Calculated properties

Within HSE06 on r²SCAN geometries, an H on metal at an O vacancy holding one H (charge +1) in amorphous InGaZnO4 (remark: such values missed their lab check, which had only other elements; a learned potential made the glass; some sites aren't minima in HSE06; some sites include a lasting rearrangement of the glass) is found to have a size of the quadrupole coupling C_Q of ²H (mean over the 8 sites where it's bonded to 2 In) of 0.053 MHz, a size of the quadrupole coupling C_Q of ²H (mean over the 7 sites where it's bonded to 1 In and 1 Ga) of 0.058 MHz, a size of the quadrupole coupling C_Q of ²H (mean over the 3 sites where it's bonded to 1 In, 1 Ga and 1 Zn) of 0.062 MHz, a size of the quadrupole coupling C_Q of ²H (mean over the 9 sites where it's bonded to 1 In and 1 Zn) of 0.055 MHz, a size of the quadrupole coupling C_Q of ²H (mean over the 3 sites where it's bonded to 1 In and 2 Zn) of 0.036 MHz and a size of the quadrupole coupling C_Q of ²H (mean over the 3 sites where it's bonded to 2 Zn) of 0.063 MHz.